Calculated properties

Hf2ZrSe5Te [#156] by MACE-MPA-0 (machine-learned potential) (remark: doubtful: it includes the strain energy of another functional's geometry) -> formation energy -1.3 eV per atom
Cs2HAuI6 [I4/mmm] by hybrid DFT (HSE06) -> formation energy -0.8 eV per atom
Tl2NbO3F [I4mm] by LAK -> formation energy -2.4 eV per atom
cesium gallium bromide (CsGaBr6) [#1] by WC (remark: doubtful: it includes the strain energy of another functional's geometry) -> formation energy -1.1 eV per atom
Mg4SSeTe2 [C2/m] by DFT (r2SCAN) -> formation energy -1.2 eV per atom
tantalum tin selenide (TaSn2Se6) [#12] by DFT (PBEsol) (remark: doubtful: it includes the strain energy of another functional's geometry) -> formation energy -0.4 eV per atom
InPO4 [P6222] by DFT (r2SCAN) -> formation energy -2.1 eV per atom
Ti-Nb-Al compound Ti2NbAl5 [#139] by PET-OMAD-S (machine-learned potential) -> formation energy -0.4 eV per atom
Co-Cu-Al compound Co2CuAl4 [#12] by r2SCAN+rVV10 (remark: doubtful: it includes the strain energy of another functional's geometry) -> formation energy -0.1 eV per atom
Pt-Ag-Ru compound Pt3AgRu4 [#10] by PET-OMat-S (machine-learned potential) -> formation energy 0.1 eV per atom
manganese phosphide (Mn3P) [#82] by DFT (PBEsol) -> formation energy -0.5 eV per atom
Ti3Si4Ge2 [C2] by DFT (r2SCAN) -> formation energy -0.4 eV per atom
Zr-Pd-Pt-Tl compound ZrPdPtTl [#216] by DFT (r2SCAN) -> formation energy -0.6 eV per atom
mercury aluminum oxide (HgAl2O4) [#111] by RPA@r2SCAN (remark: doubtful: it includes the strain energy of another functional's geometry) -> formation energy -2.4 eV per atom
lithium aluminum sulfide (LiAlS2) [#166] by DFT (r2SCAN) -> formation energy -1.2 eV per atom
ordered Cs0.5Rb0.5LiTe [#99] by MACE-MPA-0 (machine-learned potential) -> formation energy -1.1 eV per atom